According to LAK on r2SCAN geometries, a Ga atom (with a share of the trapped electrons; neighbours O at 1.86, 1.95 and 1.96 Å; nearest metal Zn at 2.80 Å; 3.11 Å from the defect) at an O vacancy holding one H (charge -1; as H on metal; the missing O was bonded to 2 Ga and 1 Zn; nearest metals Ga at 1.9 Å, Zn at 2.5 Å, Ga at 2.9 Å, Ga at 3.1 Å and In at 3.6 Å) in amorphous InGaZnO₄ (remark: such values missed their lab check; a learned potential made the glass; metals trap two of the electrons, and in HSE06 such forms are almost never as stable as charge +1; includes a lasting rearrangement of the glass; the sign means little, as η is near 1) has a nuclear quadrupole coupling constant C_Q of ⁷¹Ga of -15.6 MHz and an electric-field-gradient (EFG) asymmetry η of 0.89.